Simulation summary

crystal	space group	case	theory	remark	computed band-gap energy [eV]	measured
Sc2SbS	R-3m	-	DFT (r2SCAN)	-	0.00	-
Rb2MnBr4	I4/mmm, tetragonal	-	DD-r2SCANH	not the ground state	5.12	-
Nb5RuGe2	P-4m2, tetragonal	-	DFT (r2SCAN)	-	0.00	-
TaIr2	Cmmm, orthorhombic	-	DFT (r2SCAN)	-	0.00	-
SnGeS4	I-4	1 + 1 superlattice	TPSSh	-	3.07	-
Ni4In3Sn3	P2/c, monoclinic	2:2 superlattice	hybrid DFT (HSE06)	-	0.00	-
Sc6AsPS4	Pmmm, orthorhombic	1:1 superlattice	DFT-LDA	-	0.00	-
InCrFBrCl	Pmm2, orthorhombic	2:2 superlattice	PBEsol+DMFT	-	1.39	-
ordered Sr0.5Ca0.5F2	P4/nmm, tetragonal	4:4 superlattice	r2SCAN+rVV10	-	7.50	-
TaNbCo8Cu2	P-4m2, tetragonal	1:1 superlattice	DFT (PBEsol)	-	0.00	-
WCo4Pt	F-43m, cubic	-	HISS	-	0.00	-
GeSe2	P2_1/c, monoclinic	-	r2SCAN-L	-	1.71	GeSe2 (amorphous): optical gap = 2.2 eV (optical absorption)
LuNiAl2	Cmcm, orthorhombic	-	DFT (r2SCAN)	-	0.00	-
Sc3Pt2	P-3m1, trigonal	-	hybrid DFT (HSE06)	-	0.00	-
Cu2Al3	P-3m1	-	HISS	-	0.00	-
LaAuO3	Ama2, orthorhombic	-	PBEsol0	-	4.12	-